## Ge2V2O7 (space group C2/c)
r2SCAN+DMFT at 600 K with no U on the anions results
E(α = 5 μm⁻¹) in DMFT (insulator): 2.0 eV
DMFT solar absorptance of an insulating film 200 nm thick: 40 %
DMFT absorption coefficient at 633 nm: 4.9 per μm
DMFT reflectance at 633 nm: 13 %
paramagnetic-phase gap from DMFT optics: 1.3 eV

## monoclinic NiV(PO4)2 (space group P2_1/m)
r2SCAN+DMFT at 600 K with no U on the anions results
E(α = 5 μm⁻¹) in DMFT (insulator): 2.5 eV
DMFT solar absorptance of an insulating film 200 nm thick: 31 %
DMFT absorption coefficient at 633 nm: 1.1 per μm
DMFT reflectance at 633 nm: 13 %